{"formula": "Si•(O₂Si) dangling bond near the Si(111)/SiO2 boundary", "case": "1.4 Å into the amorphous SiO2 from interface 1, total charge 0, reaction: Si-H + H2O → Si-OH + H2", "xc": "r²SCAN+rVV10", "remark": "one path at one site in one model; not checked against measurements", "energy of the initial state relative to the neutral passivated site alone and H2O in the gas [eV]": -0.35, "energy of the transition state relative to the neutral passivated site alone and H2O in the gas [eV]": 1.23, "energy of the final state relative to the neutral passivated site alone and H2O in the gas [eV]": -0.92}
{"formula": "dangling bond of Si3≡Si• type near the Si(001)/Al2O3 interface", "case": "0.5 Å into the Si from interface 2, the lower (001) face of Si against Al2O3, total charge 0, reaction: Si-H + H2O → Si-OH + H2", "xc": "RPBE", "remark": "one path at one site in one model; the reactants have a lower arrangement; not checked against measurements", "energy of the initial state relative to the neutral passivated site alone and H2O in the gas [eV]": 0.41}